Computed values

ordered Sc0.5Al0.25In0.25N in #25
functional: HSE06
remark: doubtful: it includes the strain energy of another functional's geometry
ΔE_mix vs. Pmmn ScInN2 and Pmmn ScAlN2: 68.03 meV per atom